DFT results

| Compound | Symmetry | Case | Theory | Remark | Result | experiment |
|---|---|---|---|---|---|---|
| B2NP | Pmc21 | -3.6% biaxial strain in the (100) plane, other dimensions held | optB88-vdW | - | theoretical smallest valence-to-conduction band gap at the same k-point 0.855 eV | - |
| ZrIn$_2$N$_2$ | No. 166 | - | r2SCAN+D3(BJ) | without LO-TO splitting | highest Γ-point phonon frequency 572 cm^-1 | - |
| Pd$_2$Co$_3$La | No. 65 | uniaxial strain ∥ [010]: -1% | PBEsol | - | V/N 16 Å³/atom | - |
| InYBr$_6$ | No. 5 | - | MACE-MPA-0+D3(BJ) (machine-learned potential) | - | V/N 33 Å³/atom | - |
| HfBaAs$_2$O$_8$ | No. 12 | - | r²SCAN | doubtful | electron band mass 0.50 mₑ | - |
| In$_2$SbP | No. 115 | - | LDA | without LO-TO splitting | highest Γ-point phonon frequency 284 cm^-1 | - |
| Cd$_2$MgSeSTe | No. 8 | ε$_{biax}$ = +3% in the (001) plane | WC | - | theoretical band gap E$_g$ 0.9 eV | - |
| Cu2SnS3 | Imm2 | - | r²SCAN | - | distance from S to its farthest first-shell neighbor 2.513 Å | - |
| AgAlSiO4 | I-4 | - | PBEsol | - | V/N 13 Å³/atom | - |
| GaPdRuTi | No. 119 | at the lattice parameters of ZrRuPdGa | HSE06 | - | near-Fermi-level density of states (DOS, window half-width ≈ 0.2 eV) 0.263 states/eV per atom; average v$_F$ 6.797 10⁵ m/s | - |
| Be$_4$SO$_3$ | No. 8 | - | PBEsol | - | Voigt–Reuss–Hill shear modulus 99.61 GPa; Young's modulus (Voigt–Reuss–Hill average) 246.2 GPa; ω$_{max}$(Γ) of the simulation cell 871.5 cm^-1; mixing energy relative to BeO and BeS in the P63mc structure 271.2 meV atom⁻¹; Poisson's ratio (Hill) 0.236; polycrystalline P-wave velocity 10.14 km/s | - |
| Nb$_4$Te$_5$S$_3$ | No. 8 | - | rSCAN | - | near-Fermi-level density of states (DOS, window half-width ≈ 0.4 eV) 0.533 states/eV per atom | - |
| BiYGd | No. 139 | - | HISS | - | theoretical band gap E$_g$ 0.0 eV | - |
| GaIn$_2$PAs$_2$ | No. 44 | - | PBEsol | - | bulk modulus B 63 GPa | - |
| CdHgSe2 | P4/mmm | - | PBEsol+D3(BJ) | - | formation energy -0.3 eV per atom | - |
| ZnAu$_2$Sc$_3$ | No. 123 | - | HSE06 | without LO-TO splitting | highest Γ-point phonon frequency 236 cm^-1 | - |
| InTlRb$_2$O$_4$ | No. 10 | ε$_{biax}$ = +2% in the (010) plane | r²SCAN | - | static dielectric constant ε$_0$ 13 | - |
| Mg$_2$SO | No. 65 | shear strain of +5.4% between the [010] and [100] directions | LDA | without LO-TO splitting | highest Γ-point phonon frequency 556 cm^-1 | - |
| TaPd | P4/nmm | +1.5% biaxial strain in the (001) plane | r²SCAN | - | strain perpendicular to the (001) plane -1.614 % | - |
| HgCu$_2$SiSeTe$_3$ | No. 8 | - | LDA | - | near-Fermi-level density of states (DOS, window half-width ≈ 0.2 eV) 0.025 states/eV per atom | - |
| Nb3Ru2Cu | P4/mmm | - | LDA | doubtful: it includes the strain energy of another functional's geometry | formation energy 0.0 eV per atom | - |
| AlRu$_7$ | No. 225 | - | r²SCAN | - | V/N 14 Å³/atom | - |
| InPd | No. 198 | - | vdW-DF3-opt2 | - | theoretical band gap E$_g$ 0.0 eV | InPd (B2, Pm-3m): band gap = 0 eV (a metal, no gap) |
| N$_2$SeS$_2$O$_2$ | No. 15 | at 0.5 GPa | SCAN+rVV10 | - | theoretical smallest valence-to-conduction band gap at the same k-point 1.629 eV | - |